Computed values

CuBe2GaSe4 [I-42m]
functional: DFT (r2SCAN)
bulk modulus B<sub>0</sub>: 75 GPa

Sn2OF5 [C2/m]
functional: DFT (r2SCAN)
bulk modulus B<sub>0</sub>: 57 GPa